{"compound": "H-saturated Ge(100)-2×1 (two H per dimer, one on each Ge)", "system": "band of the Hf-N stretch of N bonded to two C and Hf (mixed with the rock of CH3 bonded to N; the lower in wavenumber of 2 such; one mode per cell) at the reacting site after the step Ge-H* + Hf(NEtMe)4 → Ge-Hf(NEtMe)3* + HNEtMe, 1.3 nm² supercell", "method": "rev-vdW-DF2", "remark": "the product may have lower forms", "mean length of the stretching bonds [Å]": 2.015}
{"compound": "H–Si(111) (one Si–H bond per surface Si)", "system": "band of the C-H stretch of CH2 bonded to C and N (the higher in wavenumber of 2 such; 3 modes per cell) at the reacting site after the step Si-H* + Hf(NEtMe)4 → Si-Hf(NEtMe)3* + HNEtMe, 1.2 nm² supercell", "method": "PBEsol", "remark": "the product may have lower forms", "mean length of the stretching bonds [Å]": 1.106}
{"compound": "hydroxylated monoclinic HfO2(-111), with 2.3 terminal OH and 2.3 bridging OH per nm²", "system": "band of the Hf-O stretch of OH bonded to two Hf (mixed with the skeletal bend at Hf bonded to three Br and three O; one mode per cell) at the reacting site after the step O-H* + HfBr4 → O-HfBr3* + HBr, 1.3 nm² cell", "method": "PBEsol", "remark": "the product may have lower forms", "mean length of the stretching bonds [Å]": 2.141}
{"compound": "β-Si3N4(0001) with NH2 and NH coverages of 6.0 and 6.0 nm⁻²", "system": "band of the antisymmetric Si-C stretch of CH3 bonded to Si (mixed with the rock of CH3 bonded to Si; one mode per cell) at the reacting site after the step N-H* + SiMe3Cl → N-SiMe3* + HCl, 1.5 nm² supercell", "method": "rev-vdW-DF2", "remark": "the product may have lower forms", "mean length of the stretching bonds [Å]": 1.884}
{"compound": "W(110), with half a layer of O in threefold hollows (2×1)", "system": "band of the antisymmetric W-O stretch of O bonded to three W (the lower in wavenumber of 2 such; 8 modes per cell), 1.1 nm² supercell", "method": "rev-vdW-DF2", "mean length of the stretching bonds [Å]": 2.062}
{"compound": "adsorbate-free Ru(0001)", "system": "band of the C-N stretch of NH bonded to C and Ru (mixed with the bend of CH bonded to two C and Ru; one mode per cell) at the reacting site after the step aniline → NHPh* + H* (aniline dissociates at a bond to H), 1.0 nm² supercell", "method": "r2SCAN+rVV10", "remark": "the product may have lower forms", "mean length of the stretching bonds [Å]": 1.360, "Cartesian force constant between the bond's two atoms (along the bond) [eV/Å²]": 29.4, "share of the named motion in the band [%]": 46}
{"compound": "α-cristobalite SiO2(101) with 4.9 single silanols per nm²", "system": "band of the Si-O stretch of OH bonded to Si (mixed with the bend of OH bonded to Si; motion of the slab's own bonds; the lower in wavenumber of 2 such; one mode per cell) at the reacting site after the step O-H* + MoOCl4 → O-MoOCl3* + HCl, 1.6 nm² cell", "method": "r2SCAN+rVV10", "remark": "the product may have lower forms", "mean length of the stretching bonds [Å]": 1.633, "Cartesian force constant between the bond's two atoms (along the bond) [eV/Å²]": 25.4}
{"compound": "hydrogen-terminated diamond (111) surface with one H on each surface C", "system": "band of the antisymmetric Si-C stretch of CH3 bonded to Si (mixed with the rock of CH3 bonded to Si; 2 modes per cell) at the reacting site after the step C-H* + SiMe3(NMe2) → C-SiMe3* + HNMe2, 0.9 nm² supercell", "method": "rev-vdW-DF2", "remark": "the product may have lower forms", "mean length of the stretching bonds [Å]": 1.910}
{"compound": "α-Al2O3(0001) (hydroxylated, bridging OH: 15.3 nm⁻²)", "system": "band of the O-H stretch of OH bonded to two Al (the lower in wavenumber of 2 such; 2 modes per cell) at the reacting site before the step O-H* + Hf(OMe)4 → O-Hf(OMe)3* + MeOH, 1.4 nm² supercell", "method": "PBEsol", "mean length of the stretching bonds [Å]": 0.973}
{"compound": "GaN(0001) with H2O on one quarter of the topmost Ga atoms and OH on all the others", "system": "band of the O-H stretch of hydrogen-bonded OH2 bonded to Ga (the 2nd highest in wavenumber of 5 such; one mode per cell), 1.0 nm² supercell", "method": "rev-vdW-DF2", "remark": "the slab has an unscreened polarization field", "mean length of the stretching bonds [Å]": 1.021}
{"compound": "hydroxylated (0001) surface of wurtzite ZnO with 5.6 bridging OH groups per nm²", "system": "band of the symmetric Si-C stretch of CH3 bonded to Si (one mode per cell) at the reacting site after the step O-H* + SiMe3(NMe2) → O-SiMe3* + HNMe2, 1.1 nm² supercell", "method": "r2SCAN+rVV10", "remark": "the slab has an unscreened polarization field; the product may have lower forms", "mean length of the stretching bonds [Å]": 1.879, "Cartesian force constant between the bond's two atoms (along the bond) [eV/Å²]": 13.9}
{"compound": "bare AlN(10-10)", "system": "band of the symmetric C-H stretch of CH3 bonded to N (2 modes per cell) at the reacting site after the step SiMe3(NMe2) → SiMe3* + NMe2*, 0.9 nm² supercell", "method": "r2SCAN+rVV10", "remark": "the product may have lower forms", "mean length of the stretching bonds [Å]": 1.104, "Cartesian force constant between the bond's two atoms (along the bond) [eV/Å²]": 26.5}
{"compound": "hydroxylated MgO(111), with 13.1 bridging OH per nm²", "system": "band of the O-H stretch of OH bonded to three Mg (4 modes per cell) at the reacting site before the step O-H* + SiMe3(NMe2) → O-SiMe3* + HNMe2, 0.9 nm² cell", "method": "r2SCAN+rVV10", "mean length of the stretching bonds [Å]": 0.954, "Cartesian force constant between the bond's two atoms (along the bond) [eV/Å²]": 52.6}